Computed values

a-GaZnO (Ga:Zn = 1:2), O atom (of a hydroxyl; neighbours Ga at 1.91 Å (which has 4 O), Zn at 2.06 Å (4 O), Zn at 2.15 Å (4 O); H at 0.980 Å; 0.98 Å from the defect) at interstitial H (charge -1; as a hydroxyl; nearest metals Ga at 2.4 Å, Zn at 2.4 Å, Zn at 2.5 Å, Zn at 2.6 Å and Zn at 2.7 Å) by HSE06 ΔSCF on r²SCAN geometries (remark: a learned potential made the glass; metals trap two of the electrons, and in HSE06 such forms are almost never as stable as charge +1; without the cell's charged background, about 0.2 eV higher per unit of positive charge) → O 1s core-level shift (CLS) from the mean O binding energy in the pristine film 1.87 eV
ordered Hf<sub>0.5</sub>Zr<sub>0.5</sub>O<sub>2</sub> [Pc], (V<sub>O</sub> + V<sub>O</sub>) complex, on the O site with 2 Hf + 1 Zr neighbours at a mean 2.11 Å and the O site with 2 Hf + 2 Zr neighbours at a mean 2.19 Å, net spin 1 μB at charge -1 and 0 μB at charge -2, in a metastable form at charge -1 by HISS (remark: one charge is never the lowest (negative U)) → configuration-coordinate difference ΔQ between the q = -1 and q = -2 equilibrium geometries 4.98 amu^½ Å, largest atom displacement on changing charge state, -1/-2 0.45 Å
V_N–2H complex near the Si<sub>3</sub>N<sub>4</sub>/Si(001) interface, 3.7 Å into the amorphous Si3N4 from interface 1 by r2SCAN (remark: one site in one model; the defect moves or rebonds away from this site; not checked against measurements) → binding energy (positive if bound) relative to 2 separate atoms of interstitial H 4.3 Å into the amorphous Si3N4 (Fermi level at the CBM of Si) 1.52 eV
cation-deficient wurtzite ZnO with 4.17% of cation sites vacant to compensate Zr on 4.17% of cation sites, stress-free, one quasi-random Zn44Zr2O48 cell, uniform polarization reversal through the layered hexagonal structure by r²SCAN+rVV10 → mean anion shift relative to the cation sublattice 1.142 Å, effective charge of an anion over its travel -1.97 e
amorphous In<sub>2</sub>O<sub>3</sub> (a-In<sub>2</sub>O<sub>3</sub>), In atom (neighbours O at 2.06, 2.14, 2.26, 2.27, 2.32 and 2.40 Å; nearest metal In at 3.19 Å; 5.8 Å from the defect) at an O vacancy holding one H (charge 0; as H on metal; the missing O was bonded to 4 In; nearest metals In at 2.4 Å, In at 2.5 Å, In at 2.5 Å, In at 2.5 Å and In at 2.6 Å) by HSE06 on r²SCAN geometries (remark: a learned potential made the glass; it may ionize in a larger cell; this form is never the stable one in HSE06) → N<sub>s</sub>↑ − N<sub>s</sub>↓ in the atom's PAW sphere 0.003 electrons, p-projected spin density integrated over the atomic PAW sphere 0.001 electrons, local d spin magnetization in the PAW sphere 0.000 electrons
3C-SiC [F-43m], I on C's site, charge +1, no free-carrier scattering, 1e20 defects/cm³ by r²SCAN + T-matrix and Boltzmann transport (remark: this method missed its lab check on dopants that give free carriers; the defect's scattering is probably a little low; may not be converged in the phonon mesh) → lattice thermal conductivity κ<sub>L</sub> at 300 K including only the force-constant perturbation of the defect 261 W/(m·K)
initially pristine α-Al<sub>2</sub>O<sub>3</sub>(1-102) after substitution of 2 Cl for each of 6.6 O atoms per nm², reaction O(surface) + 2 HCl(g) → 2 Cl(surface) + H2O(g), 1.22 nm² cell by rev-vdW-DF2//r²SCAN+rVV10 (remark: not checked against measurements; a rebuilt layer, which a real surface needn't reach) → cumulative average reaction energy up to this coverage, starting from zero -0.58 eV, average reaction energy from 4.1 per nm² to this coverage 0.25 eV
MoCl<sub>5</sub> on anatase TiO<sub>2</sub>(101) after fluorination to 5.2 terminal and 5.2 bridging F per nm², coverage 0.86 per nm², intact by r²SCAN+rVV10 (remark: the gap nearly closes, so it's sensitive to the cell and method) → shortest adsorbate–surface Mo–F distance 2.24 Å, largest Mo-Cl bond length change upon adsorption 0.042 Å
trimethylsilylated α-cristobalite SiO<sub>2</sub>(101) (2.4 OSiMe3/nm², 2.4 OH/nm²), C atom (in a molecule with no bond to the surface; bonded to 2 H and 2 C) of intact adsorbed Si(nPr)(OMe)3, coverage 0.61 per nm² by PBEsol ΔSCF on r²SCAN+rVV10 geometries (remark: not checked against measurements; one of several forms of this termination) → core-level C 1s binding-energy shift (relative to C bonded to 2 H and 2 C in gaseous Si(nPr)(OMe)3) -0.40 eV
Si(001)-(2×1) slab with the remaining surface sites passivated by hydrogen, band of the Ge-H stretch of GeH2 bonded to two Si (the higher in wavenumber of 2 such; one mode per cell) at the reacting site before the step Cl* + H* → HCl(g) (with one atom from each of two neighbouring top atoms that aren't dimerised (GeH-Cl and GeH-H); each site atom also has an outer H), 2.4 nm² cell by PBEsol (remark: not checked against measurements) → IR band intensity per simulation cell (electric field along the surface normal) 0.8 km/mol
amorphous InGaZnO_x (In/Ga/Zn molar ratio 3/2/1), O atom (bonded to 1 In and 2 Ga; 2.66 Å from the defect) at an O vacancy holding one H (charge +1; as H on metal; the missing O was bonded to 1 In, 1 Ga and 2 Zn; nearest metals In at 2.0 Å, Zn at 2.1 Å, Zn at 2.3 Å, Ga at 2.5 Å and In at 3.6 Å) by r2SCAN (remark: not checked against measurements; a learned potential made the glass; includes a lasting rearrangement of the glass; without the cell's charged background, about 0.2 eV higher per unit of positive charge; with the core hole its sign may differ) → initial-state O 1s core-level shift (CLS) from the mean O binding energy in the defect-free film 0.38 eV, O 1s binding energy shift without final-state effects, relative to the same atom in the absence of the defect 0.32 eV
RuTi [Pm-3m], Be on Ru's site, rich limits set by the pure elements or spontaneous vacancies, ignoring other compounds by r2SCAN (remark: not checked against measurements) → solution energy of Be under Ru-rich conditions, relative to bulk Be 1.58 eV, solution energy of Be under Ti-rich conditions, relative to bulk Be -0.12 eV